Relaxed structures from a DFT study of interstitial H near the interface of HfO2/SiO2 on Si(110)

They can include metastable forms and reference structures, such as a clean host or a free molecule. Learned potentials proposed many of the starting structures, and made any amorphous part.

A periodic cell (H5Hf34O130Si122, charge +1), relaxed in r2SCAN:
291
Lattice="10.8885 0 0 0 11.549 0 -0.6497 0.8591 35.8661" pbc="T T T"
Si 2.388 5.851 0.139
Si 8.011 5.995 0.239
Si 6.698 7.969 0.231
Si 2.536 9.862 0.225
Si 6.75 3.958 0.318
Si 1.172 7.909 0.295
Si 7.889 10.03 0.315
Si 2.573 2.132 0.436
Si 1.222 0.222 0.536
Si 6.485 0.371 0.504
Si 8.09 2.043 0.49
Si 1.095 3.938 0.504
Si 3.911 5.964 2.053
Si 5.339 4.074 2.243
Si 9.332 5.971 2.239
Si 5.293 7.906 2.156
Si 3.874 9.801 2.206
Si 9.322 9.847 2.247
Si 3.922 2.182 2.346
Si 10.716 7.91 2.262
Si 5.167 0.205 2.384
Si 10.76 0.162 2.434
Si 9.429 2.092 2.391
Si 10.688 4.049 2.415
Si 2.585 5.982 4.091
Si 6.627 7.88 4.121
Si 6.627 0.184 4.224
Si 7.955 2.13 4.215
Si 2.534 2.165 4.24
Si 6.64 4.081 4.196
Si 8.012 5.988 4.178
Si 1.179 7.883 4.189
Si 2.553 9.784 4.184
Si 7.987 9.806 4.189
Si 1.247 0.191 4.288
Si 1.194 4.091 4.281
Si 5.282 0.2 6.145
Si 10.644 0.234 6.083
Si 3.926 2.132 6.126
Si 9.313 2.176 6.144
Si 5.285 4.057 6.12
Si 3.906 5.966 6.073
Si 9.345 5.999 6.125
Si 5.314 7.849 6.065
Si 10.735 7.903 6.128
Si 3.991 9.778 6.063
Si 9.338 9.811 6.138
Si 10.714 4.084 6.197
H 1.86 10.765 7.87
Si 0.982 0.525 8.024
Si 7.989 5.983 8.042
Si 6.608 7.883 8.023
Si 6.627 0.208 8.068
Si 7.987 2.141 8.102
Si 2.604 2.203 8.07
Si 1.183 4.072 8.136
Si 6.624 4.058 8.058
Si 2.591 5.944 8.063
Si 1.193 7.837 8.064
Si 2.809 9.514 8.073
Si 7.962 9.81 8.061
Si 9.404 6.001 9.915
Si 10.636 11.742 9.935
Si 3.887 2.143 10.044
Si 9.366 2.155 10.034
Si 5.31 4.032 10.012
Si 3.908 5.927 10.045
Si -0.143 7.923 9.992
Si 5.267 7.864 9.964
Si 9.324 9.806 9.979
Si 5.277 11.767 9.99
Si -0.167 4.083 10.085
Si 3.951 9.82 10.104
Si 6.843 4.032 11.825
Si 8.096 5.996 11.822
Si 6.71 7.873 11.798
Si 1.125 11.742 11.77
Si 2.356 2.183 11.862
Si 1.236 7.867 11.897
Si 6.662 11.776 11.883
Si 8.094 2.071 12.013
Si 2.541 5.944 12.002
Si 2.51 9.843 12.003
Si 8.031 9.826 11.965
Si 1.016 4.081 12.146
Si 5.357 4.108 13.545
Si 5.14 0.45 13.635
Si 3.817 2.351 13.612
Si 5.381 8.009 13.692
Si -0.129 11.723 13.724
Si 4.059 6.017 13.822
Si 9.278 6.003 13.835
Si -0.072 7.785 13.816
Si 4.102 9.929 13.778
Si 9.499 9.695 13.869
Si 9.221 1.905 14.143
Si 10.44 3.999 14.184
O 1.248 11.875 14.672
H 5.853 0.732 14.882
H 8.272 6.225 14.911
O 6.382 8.336 14.946
O 3.262 2.794 15.131
O 5.614 3.955 15.209
O 0.857 7.799 15.202
O 3.49 5.484 15.304
O 8.765 9.339 15.305
O 8.232 1.48 15.41
O 3.876 9.693 15.398
O 0.268 4.238 15.671
Si 4.088 4.036 15.865
Si 7.277 9.231 15.951
O 6.84 10.792 16.098
Si 1.262 11.546 16.25
O 0.443 10.155 16.367
Si 7.609 0.58 16.643
Si 0.931 8.626 16.588
Si 3.454 9.918 16.927
O 2.71 11.362 16.928
O 0.501 1.155 17.012
Si -0.119 4.512 17.214
O 2.422 8.688 17.214
O 4.034 3.921 17.446
O 9.413 5.397 17.352
O 7.181 8.489 17.358
O 6.523 1.411 17.533
O 8.79 11.64 17.638
O -0.058 8.034 17.687
O 10.419 3.173 18.04
O 1.075 5.267 18.005
O 4.541 9.938 18.121
Si 0.477 1.931 18.411
O 7.054 5.888 18.634
Si 8.644 5.761 18.71
O 1.937 2.313 19.012
Si 6.51 1.804 19.12
O 8.985 7.335 19.169
Hf 6.852 7.935 19.202
Si 10.481 8.011 19.248
O 7.309 3.168 19.34
Hf 3.652 3.721 19.373
Hf 9.118 11.136 19.509
O -0.112 1.013 19.643
Si 1.261 5.558 19.616
O 4.775 7.909 19.669
Si 4.233 9.487 19.676
O 5.002 2.059 19.757
O 2.847 5.591 19.853
O 7.715 9.625 19.888
O 7.257 0.612 19.978
O 0.598 7 19.995
O 10.383 9.454 19.973
O 9.003 4.987 20.087
O 2.734 9.811 20.13
O 0.586 4.376 20.479
O 5.029 4.781 20.509
Hf 7.005 4.55 20.732
O 5.234 10.12 20.772
O 6.712 6.722 21.013
Hf 1.616 1.463 21.08
O 2.996 2.963 21.149
Hf 4.492 6.641 21.428
O 9.038 11.298 21.541
Hf 6.918 10.768 21.628
O 3.183 12.035 21.796
Hf 10.104 4.662 21.929
Hf 4.594 2.111 21.996
O 3.092 7.969 22.02
O 0.727 11.204 21.994
O 6.398 3.06 22.061
O 9.555 7.446 22.088
Hf 2.494 10 22.149
Hf 10.002 9.435 22.239
O 8.083 5.027 22.533
O 7.805 9.21 22.604
O 5.662 12.016 22.634
O 9.451 2.875 22.684
O 1.019 2.17 22.829
O 3.405 5.576 22.801
Hf 7.745 7.126 22.818
O 0.526 5.549 22.999
O 0.952 8.785 22.953
O 5.613 7.404 23.103
Hf 10.143 0.884 23.236
Hf 1.786 6.982 23.461
O 3.762 2.895 23.732
Hf 7.586 2.914 23.753
O 3.79 10.023 23.763
O 8.235 0.977 23.891
O 9.799 10.494 23.899
O 5.988 4.689 24.445
Hf 4.021 4.839 24.541
Hf 4.888 8.495 24.624
O 6.296 10.13 24.624
Hf 4.975 11.682 24.584
Hf 1.911 2.301 24.746
O 6.055 1.882 24.798
O 8.345 6.739 24.757
O 3.339 7.125 24.837
O 0.189 1.155 25.014
O 3.133 0.774 25.259
O 2.083 4.284 25.274
O 0.69 6.818 25.364
Hf 8.284 10.545 25.412
O 7.969 3.524 25.649
Hf 7.16 5.451 26.015
O 5.872 7.087 26
O 9.73 9.232 26.014
Hf 9.803 7.35 26.127
O 8.872 12.04 26.49
O 4.519 9.242 26.602
O 5.276 11.811 26.641
Hf 6.458 2.347 26.743
O 3.897 5.42 26.651
Hf 1.751 5.684 26.807
O 1.601 2.053 26.886
O 7.378 9.829 27.073
Hf -0.105 12.073 27.051
O 4.407 2.57 27.178
O 8.583 6.148 27.337
Hf 3.259 0.799 27.41
O 6.239 4.28 27.404
O 1.744 10.844 27.375
Hf 4.467 7.343 27.462
O 0.143 4.669 27.566
O 2.454 7.554 27.607
Hf 5.737 10.208 27.924
O -0.114 7.413 27.991
Hf 1.126 9.047 28.258
Hf 4.399 4.183 28.411
O 6.808 1.651 28.53
O -0.425 1.753 28.496
O 2.46 4.565 28.478
O -0.501 10.456 28.466
Hf 1.041 3.048 28.696
O 5.359 8.506 28.947
Hf 9.775 5.674 28.976
O 4.907 6.06 29.031
O 4.3 11.44 29.019
O 2.64 1.84 29.262
O 8.255 4.629 29.734
O 8.034 11.298 29.655
Si 9.497 10.63 29.817
Si 7.308 1.164 29.973
O 0.194 4.335 30.133
O 1.74 8.985 30.073
O 4.695 3.295 30.301
O 9.18 9.153 30.288
Hf 4.108 1.143 30.587
O 8.346 2.194 30.635
Hf 5.356 7.216 30.636
O 9.758 6.735 30.656
O 6.033 0.915 30.929
O -0.478 11.448 30.87
Si 8.173 3.746 31.075
O 7.225 7.511 31.054
Si 8.784 7.892 31.189
O 3.992 8.4 31.382
Si 2.397 8.487 31.482
O 0.425 2.297 31.634
Si 0.051 3.883 31.699
Si 5.193 4.045 31.7
O 4.818 5.589 31.714
O 6.789 3.902 31.89
O 1.797 7.031 31.876
Si -0.227 0.878 32.111
O 9.393 4.077 32.119
O 3.278 11.77 32.113
O 1.103 4.647 32.663
O 9.01 8.358 32.728
O 1.984 9.492 32.673
O 4.418 3.086 32.791
O 9.273 1.099 32.911
Si 1.292 6.192 33.147
Si 2.269 11.016 33.123
O 0.843 11.77 33.118
O -0.166 6.637 33.663
Si 9.583 7.69 34.055
Si 4.341 3.047 34.414
O 2.282 6.406 34.445
Si 8.945 1.149 34.477
O 2.752 10.94 34.69
O 8.417 6.889 34.849
O 8.114 2.487 34.89
O 2.798 3.059 34.899
O 5.098 4.399 34.93
H 5.138 8.806 34.913
O 8.168 11.325 34.883
O 5.018 1.682 34.989
O 10.236 8.843 34.994
O -0.54 1.271 35.234
H -0.515 4.618 35.245

A periodic cell (H5Hf34O130Si122, charge +1), relaxed in r2SCAN:
291
Lattice="10.8885 0 0 0 11.549 0 -0.6497 0.8591 35.8661" pbc="T T T"
Si 2.377 5.857 0.139
Si 8.001 6.004 0.243
Si 6.685 7.975 0.228
Si 2.523 9.87 0.222
Si 6.738 3.969 0.317
Si 1.161 7.916 0.295
Si 7.877 10.037 0.309
Si 2.561 2.148 0.442
Si 1.209 0.236 0.508
Si 6.473 0.381 0.501
Si 8.076 2.055 0.483
Si 1.078 3.95 0.506
Si 3.897 5.967 2.054
Si 5.333 4.081 2.248
Si 9.312 5.985 2.249
Si 5.277 7.908 2.152
Si 3.863 9.807 2.206
Si 9.302 9.845 2.24
Si 10.707 7.916 2.263
Si 5.156 0.213 2.382
Si 10.728 0.174 2.387
Si 9.412 2.111 2.385
Si 3.912 2.19 2.352
Si 10.675 4.065 2.421
Si 2.581 5.994 4.098
Si 6.578 7.881 4.136
Si 1.252 0.195 4.21
Si 6.614 0.191 4.225
Si 7.947 2.136 4.217
Si 6.631 4.092 4.207
Si 7.997 6.004 4.195
Si 1.169 7.892 4.191
Si 2.552 9.787 4.19
Si 7.943 9.797 4.166
Si 2.529 2.18 4.252
Si 1.188 4.104 4.282
Si 10.491 0.203 5.84
Si 5.275 0.207 6.147
Si 3.928 2.14 6.141
Si 5.274 4.075 6.129
Si 3.895 5.987 6.088
Si 9.347 6 6.137
Si 5.268 7.895 6.091
Si 10.744 7.899 6.143
Si 3.929 9.825 6.121
Si 9.285 9.759 6.114
Si 9.305 2.198 6.16
Si 10.728 4.088 6.21
H 0.675 11.64 6.99
Si 7.987 5.995 8.049
Si 6.598 7.895 8.03
Si 6.617 0.214 8.076
Si 7.983 2.14 8.117
Si 2.633 2.203 8.103
Si 6.627 4.067 8.063
Si 2.578 5.976 8.072
Si 1.214 7.911 8.077
Si 2.653 9.771 8.113
Si 7.958 9.82 8.074
Si 1.194 4.069 8.152
Si 1.444 0.204 8.354
Si 9.406 6.009 9.922
Si 10.652 11.74 9.929
Si 9.393 2.156 10.026
Si 5.332 4.055 10.03
Si 3.914 5.942 10.046
Si -0.137 7.924 9.992
Si 5.271 7.878 9.977
Si 9.338 9.807 9.988
Si 5.282 11.766 10.011
Si 3.926 2.166 10.069
Si -0.16 4.092 10.091
Si 3.951 9.82 10.091
Si 6.867 4.04 11.837
Si 8.108 6.009 11.835
Si 6.716 7.88 11.807
Si 1.128 11.746 11.787
Si 2.364 2.19 11.867
Si 1.246 7.879 11.899
Si 6.68 11.784 11.892
Si 8.119 2.073 12.009
Si 2.549 5.953 12.005
Si 8.04 9.832 11.97
Si 2.527 9.853 12.005
Si 1.025 4.088 12.152
Si 5.151 0.457 13.639
Si 3.826 2.356 13.617
Si 5.369 4.112 13.55
Si 5.388 8.017 13.701
Si -0.121 11.729 13.742
Si 4.069 6.021 13.824
Si 9.294 6.014 13.845
Si -0.056 7.795 13.822
Si 4.109 9.937 13.785
Si 9.508 9.699 13.874
Si 9.232 1.914 14.15
Si 10.451 4.008 14.191
O 1.258 11.872 14.687
H 5.853 0.747 14.891
H 8.287 6.236 14.92
O 6.382 8.338 14.962
O 3.272 2.798 15.136
O 5.623 3.961 15.215
O 0.872 7.813 15.207
O 3.499 5.487 15.306
O 8.77 9.342 15.307
O 8.237 1.491 15.413
O 3.881 9.714 15.406
O 0.278 4.245 15.678
Si 4.096 4.042 15.868
Si 7.283 9.238 15.956
O 6.848 10.8 16.098
Si 1.267 11.55 16.265
O 0.447 10.161 16.39
Si 7.613 0.589 16.645
Si 0.942 8.632 16.598
Si 3.462 9.929 16.936
O 2.713 11.37 16.949
O 0.502 1.165 17.015
Si -0.115 4.519 17.22
O 2.435 8.696 17.222
O 9.419 5.405 17.356
O 7.192 8.502 17.367
O 6.526 1.417 17.536
O 4.041 3.928 17.45
O 8.792 11.648 17.642
O -0.044 8.03 17.694
O 10.419 3.181 18.046
O 1.079 5.27 18.014
O 4.552 9.948 18.129
Si 0.477 1.939 18.415
O 7.058 5.895 18.637
Si 8.648 5.768 18.713
O 1.938 2.32 19.016
Si 6.512 1.808 19.123
O 8.989 7.342 19.173
Hf 6.855 7.942 19.206
O 7.312 3.172 19.344
Si 10.486 8.015 19.253
Hf 3.653 3.727 19.375
Hf 9.119 11.14 19.512
O -0.112 1.019 19.647
Si 1.263 5.562 19.625
O 4.777 7.914 19.671
Si 4.238 9.493 19.681
O 5.003 2.065 19.759
O 2.849 5.597 19.861
O 7.718 9.629 19.899
O 7.257 0.616 19.982
O 0.599 7.002 20.007
O 10.386 9.459 19.975
O 9.005 4.993 20.09
O 2.738 9.817 20.132
O 0.588 4.379 20.486
O 5.031 4.786 20.51
Hf 7.007 4.556 20.734
O 5.237 10.121 20.781
O 6.713 6.728 21.016
Hf 1.616 1.47 21.082
O 2.997 2.97 21.151
Hf 4.491 6.646 21.428
O 9.041 11.303 21.544
Hf 6.92 10.775 21.636
O 3.182 12.041 21.798
Hf 10.103 4.666 21.933
Hf 4.594 2.117 21.997
O 3.091 7.974 22.022
O 0.728 11.21 21.996
O 6.398 3.066 22.062
O 9.553 7.453 22.091
Hf 2.493 10.006 22.149
Hf 10.002 9.441 22.243
O 8.082 5.033 22.535
O 7.807 9.218 22.616
O 5.659 12.022 22.636
O 9.448 2.88 22.689
O 1.017 2.177 22.829
O 3.403 5.582 22.802
Hf 7.744 7.131 22.82
O 0.523 5.555 23.003
O 0.952 8.791 22.954
O 5.612 7.408 23.105
Hf 10.142 0.889 23.235
Hf 1.785 6.988 23.462
O 3.76 2.9 23.734
Hf 7.583 2.917 23.755
O 3.786 10.028 23.764
O 8.23 0.977 23.885
O 9.803 10.502 23.902
O 5.985 4.691 24.447
Hf 4.018 4.843 24.541
Hf 4.884 8.5 24.623
O 6.289 10.136 24.624
Hf 4.968 11.687 24.583
Hf 1.906 2.308 24.746
O 6.052 1.885 24.799
O 8.342 6.737 24.758
O 3.336 7.131 24.84
O 0.184 1.164 25.014
O 3.125 0.778 25.258
O 2.079 4.29 25.274
O 0.687 6.824 25.366
Hf 8.278 10.549 25.406
O 7.964 3.526 25.651
Hf 7.154 5.454 26.017
O 5.868 7.091 26.001
O 9.718 9.23 26.009
Hf 9.798 7.351 26.127
O 8.866 12.044 26.485
O 4.514 9.247 26.601
O 5.266 11.815 26.641
Hf 6.451 2.35 26.743
O 3.892 5.424 26.652
Hf 1.747 5.689 26.807
O 1.596 2.059 26.885
Hf -0.112 12.078 27.048
O 7.372 9.837 27.07
O 4.4 2.574 27.178
O 8.577 6.152 27.339
Hf 3.252 0.803 27.409
O 6.234 4.282 27.406
O 1.736 10.848 27.374
Hf 4.462 7.348 27.461
O 0.137 4.676 27.566
O 2.449 7.559 27.608
Hf 5.733 10.214 27.923
O -0.122 7.419 27.993
Hf 1.12 9.051 28.258
Hf 4.393 4.187 28.411
O 6.797 1.647 28.529
O -0.432 1.759 28.492
O 2.454 4.57 28.479
O -0.512 10.457 28.459
Hf 1.035 3.052 28.693
O 5.354 8.511 28.945
Hf 9.77 5.679 28.977
O 4.902 6.064 29.029
O 4.291 11.443 29.018
O 2.631 1.844 29.262
O 8.247 4.636 29.735
O 8.023 11.297 29.656
Si 9.488 10.633 29.811
Si 7.298 1.165 29.973
O 0.186 4.336 30.134
O 1.731 8.989 30.074
O 4.686 3.298 30.302
O 9.179 9.157 30.292
Hf 4.099 1.146 30.585
O 8.336 2.199 30.628
Hf 5.351 7.221 30.632
O 9.753 6.739 30.659
O 6.024 0.919 30.931
O -0.484 11.457 30.857
O 7.22 7.516 31.05
Si 8.163 3.749 31.073
Si 8.778 7.896 31.189
O 3.986 8.403 31.379
Si 2.391 8.488 31.48
O 0.417 2.3 31.64
Si 0.042 3.886 31.7
Si 5.184 4.05 31.698
O 4.813 5.595 31.712
O 6.78 3.902 31.89
O 1.791 7.032 31.875
Si -0.24 0.879 32.105
O 9.383 4.077 32.119
O 3.265 11.774 32.111
O 1.092 4.65 32.665
O 8.996 8.36 32.731
O 1.981 9.491 32.675
O 4.405 3.098 32.793
O 9.253 1.096 32.897
Si 1.284 6.196 33.145
Si 2.258 11.017 33.119
O 0.827 11.762 33.11
O -0.174 6.643 33.661
Si 9.574 7.695 34.056
Si 4.328 3.062 34.415
O 2.272 6.41 34.446
Si 8.937 1.162 34.464
O 2.739 10.948 34.687
O 8.103 2.496 34.885
O 2.785 3.075 34.905
O 5.084 4.414 34.931
O 8.413 6.894 34.857
H 5.122 8.807 34.912
O 8.172 11.337 34.89
O 5.003 1.695 34.99
O 10.227 8.85 34.993
O -0.534 1.304 35.193
H -0.532 4.624 35.249

A periodic cell (H5Hf34O130Si122, charge +1), relaxed in r2SCAN:
291
Lattice="10.8885 0 0 0 11.549 0 -0.6497 0.8591 35.8661" pbc="T T T"
Si 2.392 5.852 0.141
Si 8.011 5.997 0.238
Si 6.698 7.971 0.227
Si 2.538 9.865 0.224
Si 6.75 3.96 0.314
Si 1.174 7.911 0.295
Si 7.888 10.033 0.31
Si 2.573 2.135 0.437
Si 1.222 0.225 0.535
Si 6.485 0.374 0.5
Si 8.089 2.047 0.49
Si 1.095 3.941 0.505
Si 3.916 5.962 2.055
Si 5.346 4.069 2.245
Si 9.329 5.978 2.239
Si 5.295 7.907 2.154
Si 3.878 9.802 2.201
Si 9.318 9.851 2.241
Si 3.921 2.182 2.347
Si 10.713 7.916 2.258
Si 5.17 0.208 2.381
Si 10.754 0.169 2.427
Si 9.427 2.098 2.392
Si 10.685 4.055 2.415
Si 2.577 5.992 4.084
Si 6.615 7.886 4.127
Si 6.632 0.188 4.221
Si 7.979 2.119 4.236
Si 2.531 2.162 4.24
Si 6.653 4.073 4.199
Si 8.005 5.993 4.177
Si 1.177 7.895 4.183
Si 2.558 9.796 4.174
Si 7.983 9.807 4.183
Si 1.236 0.189 4.281
Si 1.196 4.093 4.278
Si 5.27 0.206 6.127
Si 10.709 0.189 6.14
Si 3.919 2.143 6.132
Si 5.261 4.077 6.096
Si 3.891 5.988 6.067
Si 9.348 5.996 6.115
Si 5.283 7.883 6.062
Si 10.736 7.895 6.13
Si 3.951 9.803 6.084
Si 9.35 9.808 6.117
Si 9.366 2.139 6.161
Si 10.714 4.079 6.195
Si 7.936 2.167 8.046
Si 6.595 4.095 8.029
Si 7.98 6.006 8.022
Si 1.222 7.898 8.045
Si 6.592 7.902 8.009
Si 2.631 9.778 8.033
Si 7.959 9.823 8.03
Si 1.293 11.696 7.952
Si 6.608 0.211 8.059
Si 2.572 2.132 8.064
Si 1.192 4.046 8.12
Si 2.573 5.958 8.056
H 10.284 1.342 9.591
Si 9.389 6.057 9.902
Si 5.247 7.889 9.945
Si 0.004 11.449 9.853
Si 3.891 2.146 10.013
Si 9.193 2.416 10.032
Si 5.3 4.041 9.994
Si 3.905 5.941 10.027
Si -0.127 7.943 9.968
Si 3.909 9.826 10.034
Si 9.285 9.788 9.976
Si 5.259 11.757 9.982
Si -0.15 4.175 10.075
Si 2.364 2.201 11.833
Si 6.848 4.035 11.798
Si 8.091 6.009 11.813
Si 6.691 7.878 11.78
Si 1.152 11.746 11.805
Si 1.238 7.881 11.891
Si 6.645 11.76 11.871
Si 8.085 2.041 12.043
Si 2.548 5.956 11.992
Si 2.539 9.841 11.994
Si 8.023 9.824 11.975
Si 1.018 4.093 12.144
Si 5.362 4.101 13.53
Si 5.138 0.453 13.633
Si 3.813 2.352 13.596
Si 5.391 8.01 13.689
Si -0.137 11.717 13.732
Si 4.069 6.019 13.81
Si 9.275 6.013 13.827
Si -0.066 7.788 13.811
Si 4.112 9.927 13.782
Si 9.497 9.69 13.874
Si 9.235 1.913 14.162
Si 10.442 4.014 14.181
O 1.246 11.873 14.671
H 5.856 0.758 14.872
H 8.272 6.231 14.907
O 6.394 8.331 14.943
O 3.264 2.796 15.117
O 5.62 3.946 15.193
O 0.86 7.802 15.199
O 3.504 5.481 15.291
O 8.771 9.336 15.312
O 8.234 1.489 15.415
O 3.886 9.694 15.401
O 0.27 4.249 15.666
Si 4.095 4.032 15.854
Si 7.279 9.233 15.95
O 6.843 10.796 16.081
Si 1.263 11.546 16.25
O 0.445 10.155 16.368
Si 7.608 0.58 16.643
Si 0.934 8.626 16.587
Si 3.458 9.92 16.928
O 2.712 11.364 16.925
O 0.501 1.158 17.006
Si -0.122 4.517 17.211
O 2.425 8.691 17.212
O 9.41 5.401 17.347
O 4.041 3.917 17.435
O 7.176 8.499 17.36
O 6.521 1.408 17.532
O 8.788 11.637 17.634
O -0.054 8.031 17.685
O 10.417 3.174 18.03
O 1.072 5.269 18.002
O 4.543 9.944 18.122
Si 0.476 1.934 18.405
O 7.053 5.894 18.628
Si 8.642 5.765 18.706
O 1.936 2.318 19.005
Si 6.509 1.804 19.119
O 8.985 7.339 19.165
Hf 6.851 7.939 19.204
Si 10.482 8.012 19.246
O 7.308 3.169 19.334
Hf 3.654 3.722 19.366
Hf 9.117 11.136 19.508
O -0.113 1.016 19.637
Si 1.259 5.557 19.614
O 4.773 7.912 19.667
Si 4.234 9.491 19.677
O 5.001 2.061 19.753
O 2.845 5.589 19.846
O 7.717 9.627 19.89
O 7.257 0.614 19.976
O 0.596 6.998 19.995
O 10.385 9.455 19.969
O 9.001 4.989 20.081
O 2.735 9.816 20.129
O 0.582 4.374 20.475
O 5.029 4.785 20.501
Hf 7.004 4.552 20.728
O 5.238 10.12 20.772
O 6.712 6.725 21.009
Hf 1.614 1.468 21.077
O 2.996 2.967 21.142
Hf 4.491 6.645 21.428
O 9.039 11.3 21.538
Hf 6.919 10.773 21.632
O 3.181 12.039 21.793
Hf 10.102 4.665 21.926
Hf 4.591 2.116 21.995
O 3.091 7.972 22.016
O 0.726 11.207 21.99
O 6.396 3.063 22.055
O 9.554 7.448 22.084
Hf 2.493 10.004 22.147
Hf 10.002 9.438 22.238
O 8.081 5.03 22.528
O 7.806 9.213 22.605
O 5.658 12.019 22.631
O 9.45 2.879 22.682
O 1.019 2.173 22.825
O 3.404 5.578 22.797
Hf 7.745 7.128 22.816
O 0.526 5.55 22.994
O 0.952 8.788 22.95
O 5.613 7.407 23.099
Hf 10.142 0.887 23.233
Hf 1.785 6.984 23.458
O 3.759 2.899 23.728
Hf 7.583 2.917 23.749
O 3.788 10.026 23.76
O 8.231 0.978 23.88
O 9.8 10.498 23.896
O 5.986 4.69 24.441
Hf 4.02 4.844 24.54
Hf 4.887 8.498 24.622
O 6.294 10.133 24.617
Hf 4.973 11.684 24.582
Hf 1.908 2.305 24.745
O 6.052 1.884 24.793
O 8.344 6.738 24.752
O 3.339 7.127 24.832
O 0.187 1.16 25.01
O 3.131 0.776 25.255
O 2.082 4.287 25.271
O 0.689 6.819 25.359
Hf 8.282 10.544 25.407
O 7.966 3.526 25.645
Hf 7.157 5.453 26.013
O 5.87 7.089 25.996
O 9.726 9.229 26.006
Hf 9.802 7.349 26.123
O 8.87 12.04 26.482
O 3.894 5.423 26.649
O 4.519 9.245 26.599
O 5.275 11.814 26.638
Hf 6.454 2.349 26.739
Hf 1.748 5.686 26.807
O 1.599 2.055 26.883
Hf -0.107 12.075 27.047
O 7.375 9.828 27.066
O 4.403 2.572 27.174
O 8.58 6.15 27.332
Hf 3.257 0.801 27.409
O 6.235 4.282 27.4
O 1.741 10.846 27.372
Hf 4.465 7.346 27.46
O 0.14 4.67 27.563
O 2.453 7.557 27.604
Hf 5.738 10.211 27.923
O -0.114 7.412 27.985
Hf 1.124 9.049 28.256
Hf 4.397 4.184 28.41
O 6.804 1.656 28.526
O -0.429 1.756 28.49
O 2.458 4.566 28.475
O -0.506 10.455 28.459
Hf 1.038 3.049 28.695
O 5.36 8.508 28.942
Hf 9.772 5.675 28.974
O 4.905 6.062 29.027
O 4.298 11.442 29.014
O 2.638 1.841 29.258
O 8.025 11.297 29.642
O 8.252 4.629 29.73
Si 9.49 10.631 29.81
Si 7.305 1.165 29.968
O 0.192 4.339 30.129
O 1.735 8.984 30.07
O 4.692 3.296 30.298
O 9.174 9.156 30.286
Hf 4.106 1.144 30.585
O 8.344 2.194 30.629
Hf 5.355 7.216 30.634
O 9.755 6.739 30.65
O 6.03 0.916 30.925
O -0.488 11.455 30.859
Si 8.171 3.745 31.072
O 7.223 7.512 31.052
Si 8.781 7.894 31.188
O 3.99 8.402 31.374
Si 2.395 8.486 31.479
O 0.423 2.299 31.623
Si 0.05 3.885 31.695
Si 5.191 4.045 31.698
O 4.817 5.59 31.71
O 6.787 3.9 31.886
O 1.798 7.029 31.873
Si -0.233 0.881 32.103
O 9.391 4.077 32.114
O 3.276 11.768 32.107
O 1.103 4.646 32.659
O 9.008 8.359 32.726
O 1.983 9.491 32.669
O 4.414 3.088 32.789
O 9.271 1.106 32.907
Si 1.292 6.191 33.145
Si 2.266 11.016 33.118
O 0.84 11.769 33.103
O -0.169 6.635 33.653
Si 9.584 7.691 34.053
Si 4.339 3.051 34.413
O 2.28 6.406 34.442
Si 8.949 1.152 34.475
O 2.748 10.946 34.683
O 8.42 6.892 34.849
O 8.123 2.491 34.894
O 2.796 3.062 34.898
O 5.097 4.403 34.925
H 5.137 8.806 34.91
O 8.171 11.329 34.88
O 5.018 1.685 34.984
O 10.244 8.843 34.987
O -0.529 1.268 35.221
H -0.514 4.622 35.245
